formula  space group  system  method  result  observed
YNbSi4  C2  Ta on the Nb site (Ta_Nb), substituted fraction x = 1/5  DFT (PBEsol)  substitutional energy 0.35 eV  -
Hf3ZrO8  P1  -  DFT (PBEsol)  mixing energy relative to HfO2 and ZrO2 in the P21/c structure 0.672 meV atom⁻¹  -
Zn3PbSn2As5P  I212121  -  PET-MAD-S 1.6 (machine-learned potential)  compression modulus 58 GPa  -
CoFe  -  (010) surface slab, parent-cubic {110} orientation, thickness of about 10 Å, with replacement of the outermost iron by manganese  DFT (PBE)  workfunction 4.71 eV  -
Ru5CuAl6  Cmmm  neutral vacant Ru site (Vac_Ru) (site 2 of 3), periodic cell with 24 atoms  WC  N(E) within ~0.4 eV of EF 0.410 states/eV per atom  -
rock salt barium selenide(110) surface  -  6.9-Å-thick slab  PBEsol+D3  VBM depth below vacuum 3.48 eV  BaSe (cubic, Fm-3m): ionisation energy 4.7 eV (298 K, photoelectric threshold)
Sn3Si3N8  Pm  B substituting for Si (site 1 of 3), 1 in 6  DFT (PBEsol)  total spin moment ms of the cell 1 μ_B; largest single-site spin moment (m_max) 0.147 μ_B  -
NaMoO2  R-3m  (11-20) surface, 8.5 Å film  DFT (r2SCAN)  workfunction 2.28 eV  -